Ta2Se in P-3m1 | vdW-DF-cx | depth of a free layer's highest filled level below the vacuum's 5.18 eV | step in the vacuum level across a free layer 0.00 eV | theoretical excess of a free layer's band gap over the crystal's 0.00 eV | net moment of a free layer 0 μB per nm² | exfoliation energy 28.3 meV/Å²